Computed values

| crystal | space group | system | theory | result |
|---|---|---|---|---|
| CuAu₃Al₂ | P4mm, tetragonal | - | r2SCAN | theoretical density 12.71 g/cm3; E_compound − E_competing phases 12 meV atom⁻¹; atomisation energy per atom 3.86 eV per atom; D(E_F) 0.23 per eV per atom |
| La₈LuSc₇SbAsSe₁₂S₈Br₂ | P1, triclinic | (201̄) surface | r2SCAN | surface energy per unit area 0.65 J/m² |
| Ni(HNO₃)(NO₃)₂ | Pc, monoclinic | - | r2SCAN+U+rVV10 | bulk elastic modulus 23 GPa |
| Fe₄As₅Te₃ | P1, triclinic | - | r2SCAN | bulk elastic modulus 115 GPa |